Calculated properties

Task: estimate the DFT-r2SCAN result for nitrogen incorporated in place of oxygen in a low-density amorphous InGaZnO4 network (mass density 5.24 g/cm³) (remark: a learned potential made the glass; not checked against measurements, and a related check on crystals missed; a single hole may be bound too weakly).
Answer: standard deviation over sites of the effective correlation energy U 0.46 eV